Simulation summary

[r2SCAN + T-matrix] MgO (space group Fm-3m), As on O's site, charge +1, 2 unpaired electrons (remark: not checked against measurements; the defect's scattering is probably a little low; a charged defect's resonance can depend on the cell's size; leaves out scattering by the defect's spin or reorientation): lowest phonon scattering resonance frequency (sharp or broad) from phase-shift analysis = 3.9 THz
[r2SCAN + T-matrix] zinc-blende gallium(III) phosphide (space group F-43m, #216), La on the Ga site (LaGa), charge state q = 0 (remark: not checked against measurements; rough, as an atom is too loosely held to be harmonic): lowest phonon scattering resonance frequency (sharp or broad) from phase-shift analysis = 1.1 THz
[r2SCAN + T-matrix] α-Ga2O3 (space group R-3c), Zn on Ga's site, charge -1 (remark: not checked against measurements; the defect's scattering is probably a little low; a charged defect's resonance can depend on the cell's size): lowest phonon scattering resonance frequency (sharp or broad) from phase-shift analysis = 4.1 THz
[HSE06 (partly with r2SCAN force constants) + T-matrix] B3 aluminium phosphide, Sb on the Al site (SbAl), charge state +2 (remark: not checked against measurements; the defect's scattering is probably a little low; a charged defect's resonance can depend on the cell's size): lowest phonon scattering resonance frequency (sharp or broad) from phase-shift analysis = 2.9 THz